{"formula": "Al₅Rh", "sg": "I4/mcm", "case": "neutral missing Al atom (2-fold site), 48-atom cell", "xc": "DFT-r2SCAN", "mean radial displacement of the defect's first coordination shell (positive outward) [Å]": 0.065, "maximum change in position of a host atom [Å]": 0.122}
{"formula": "FeCoPtNi", "sg": "I-4m2", "case": "neutral Ni-on-Pt antisite, 32-atom cell", "xc": "DFT-r2SCAN", "mean radial displacement of the defect's first coordination shell (positive outward) [Å]": -0.052, "maximum change in position of a host atom [Å]": 0.060}
{"formula": "Sr3Pd4Sb4", "sg": "Immm", "case": "neutral Sb vacancy (5-fold site), 33-atom cell", "xc": "DFT-r2SCAN", "mean radial displacement of the defect's first coordination shell (positive outward) [Å]": -0.596, "maximum change in position of a host atom [Å]": 1.983}
{"formula": "Pb₃SSeTe", "sg": "P3m1", "case": "neutral missing Te atom (site 1 of 2), 36-atom cell", "xc": "DFT-r2SCAN", "mean radial displacement of the defect's first coordination shell (positive outward) [Å]": -0.164, "maximum change in position of a host atom [Å]": 0.407}
{"formula": "ordered Ga₀.₇₅Al₀.₂₅As₀.₅Sb₀.₅", "sg": "Cmm2", "case": "neutral Ga-on-Al antisite, 32-atom cell", "xc": "DFT-r2SCAN", "mean radial displacement of the defect's first coordination shell (positive outward) [Å]": -0.004, "maximum change in position of a host atom [Å]": 0.010}
{"formula": "ThOI2", "sg": "R3m", "case": "neutral O vacancy, 28-atom cell", "xc": "r²SCAN+D3(BJ)", "mean radial displacement of the defect's first coordination shell (positive outward) [Å]": 0.148, "maximum change in position of a host atom [Å]": 0.148}
{"formula": "Pb6S2SeTe3", "sg": "C2/m", "case": "neutral Pb vacancy (site 2 of 2), 36-atom cell", "xc": "DFT-r2SCAN", "mean radial displacement of the defect's first coordination shell (positive outward) [Å]": 0.100, "maximum change in position of a host atom [Å]": 0.316}
{"formula": "Al₂Ti₅N₃", "sg": "R-3m", "case": "neutral Al-on-N antisite (site 1 of 2), 40-atom cell", "xc": "DFT-r2SCAN", "mean radial displacement of the defect's first coordination shell (positive outward) [Å]": 0.217, "maximum change in position of a host atom [Å]": 0.217}
{"formula": "Al₃CuNi₄", "sg": "P4/mmm", "case": "neutral missing Cu atom, 32-atom cell", "xc": "DFT-r2SCAN", "mean radial displacement of the defect's first coordination shell (positive outward) [Å]": -0.051, "maximum change in position of a host atom [Å]": 0.096}
{"formula": "SnAl₂La₅", "sg": "I4/mcm", "case": "neutral Al-on-Sn antisite, 32-atom cell", "xc": "DFT-r2SCAN", "mean radial displacement of the defect's first coordination shell (positive outward) [Å]": -0.039, "maximum change in position of a host atom [Å]": 0.131}
{"formula": "TlAgNa₂F₆", "sg": "R3", "case": "neutral Tl-on-Na antisite (site 2 of 2), 30-atom cell", "xc": "DFT-r2SCAN", "mean radial displacement of the defect's first coordination shell (positive outward) [Å]": 0.315, "maximum change in position of a host atom [Å]": 0.555}
{"formula": "Ag₅MgSr", "sg": "I-4m2", "case": "neutral missing Ag atom (11-fold site), 28-atom cell", "xc": "DFT-r2SCAN", "mean radial displacement of the defect's first coordination shell (positive outward) [Å]": -0.007, "maximum change in position of a host atom [Å]": 0.218}